Simulation summary

Q: What does r2SCAN give for Sr2Ni5Ge3 (R-3m)?
A: The spin polarization P of the electric current (P < 0 for minority spin) is 0.00 %, the highest Drude plasma frequency along any direction is 5.88 eV, the product of bulk resistivity and electron mean free path is 12.9 10⁻¹⁶ Ω m², the ρλ figure of merit along the optimum axis is 8.7 10⁻¹⁶ Ω m² and the square root of the Fermi-surface average of v_F² is 5.61 10⁵ m/s.

Q: What does r2SCAN+rVV10 give for Cs3TaTe2S2 (Pnma)?
A: The volume per atom is 42 Å^3/atom.

Q: What does r2SCAN give for half-Heusler MnNiSb (F-43m)?
A: The bulk modulus K is 111 GPa.

Q: What does r2SCAN+DMFT at 600 K with a fixed double counting, paramagnetic, with an assumed rate for phonons give for orthorhombic monostrontium ruthenate (double counting: fixed, bands: r2scan, kelvin: 600)?
A: The paramagnetic-state electrical resistivity at 600 K from dynamical mean-field theory is 191 μΩ cm.

Q: What does HSE06 give for Cu10HgZn4Ge4SiTe20 (I-4)?
A: The net spin moment is 0.0 μB per atom.

Q: What does Boltzmann equation in r2SCAN give for Ag6Cd3Sb4Se9S3 (R3) (temperature: 300)?
A: The orientationally averaged κ_lat at room temperature from r2SCAN is 0.35 W/m-K, the minimum over directions of the lattice thermal conductivity κ_l at room temperature from r2SCAN Boltzmann transport is 0.34 W/m-K, the highest-to-lowest directional ratio of lattice thermal conductivity κ_l at room temperature obtained by solving the BTE with r2SCAN force constants is 1.06, the mean relative spectral width of the phonon modes at room temperature from Boltzmann transport theory at the r²SCAN level is 6.96 % and the coherence fraction κ_C/(κ_P + κ_C) at room temperature from r2SCAN BTE calculations is 39.68 %.

Q: What does PBEsol give for BaNb6S8 (P-6)?
A: The bulk modulus K is 120 GPa.

Q: What does HSE06 give for BeP2 (P21)?
A: The formation energy is -0.4 eV atom⁻¹.

Q: What does r2SCAN0 give for Cs2PbF6 (P-3m1)?
A: The ε(0) is 7.

Q: What does r2SCAN give for the (001) surface plane of tricopper silicide (Cu3Si) (Pmmn)?
A: The electron work function is 4.6 eV.

Task: estimate the r2SCAN with the gap of HSE06, with independent particles result for Ba2AuSb (Fm-3m).
Answer: 365 nm k value of the film 2.69 and film RI at 365 nm 1.67

Task: estimate the r2SCAN result for Sc3S4 (Cmmm).
Answer: formation energy -2.2 eV atom⁻¹

Q: What does r2SCAN give for the (101) surface of Ti4NbC3N2 (C2/m)?
A: The surface energy γ is 1.6 J m⁻².

Task: estimate the vdW-DF3-opt2 result for Cs2Ta3Ru2MoTe6 (Pm).
Answer: volume per atom 29 Å^3/atom

Task: estimate the r2SCAN result for the (31-2) surface plane of SmAcBe2O5 (C2).
Answer: surface energy γ 1.3 J m⁻²

Q: What does QSGW give for CaCd(CN2)2 (R-3m)?
A: The lowest direct quasiparticle bandgap at the QSGW level is 6.11 eV.

Task: estimate the r2SCAN result for Sc2TcCu (P4/mmm).
Answer: r2SCAN electron-phonon resistivity at room temperature in the lowest-resistivity direction, including any SOC correction 10.75 μΩ cm

Task: estimate the r2SCAN+U result for the (001) surface plane of NiPtO3 (C2/m).
Answer: surface energy γ 0.9 J m⁻²

Task: estimate the r2SCAN with independent particles and HSE06's gap result for Be2Si6H11 (P-1).
Answer: Abbe number V_d 10.5, difference in optical absorption threshold between polarizations 1.51 eV, ε_∞ (IPA) 3.96, theoretical maximum solar cell efficiency for a film 500 nm thick 1.5 % and linear absorption coefficient at a wavelength of 589 nm 0.00 per μm

Task: estimate the r2SCAN result for the (01-18) surface of SiC (P-3m1) (remark: perhaps lowered by a distortion).
Answer: surface energy γ 3.3 J m⁻²
Measurements on SiC (phase not stated) find a mean surface energy of 2.8 J/m² (ceramic).

Q: What does DD-RSH-CAM with spin-orbit coupling give for ZnSiSb2 (I-42d)?
A: The computed E_g is 0.9 eV.

Task: estimate the HSE06 result for Tl2GeTa2O4(BO4)(AsO4) (P212121).
Answer: computed E_g 5.2 eV

Q: What does r2SCAN with independent particles and HSE06's gap, at long wavelengths give for ZnGa4Se5 (P-3m1)?
A: The zero-frequency birefringence at the independent-particle level is 0.008 and the index of refraction n(λ → ∞) at the independent-particle level is 2.69.

Q: What does r2SCAN+rVV10 give for ordered Mg0.8Hg0.2Te (P63mc)?
A: The net spin moment is 0.0 μB per atom.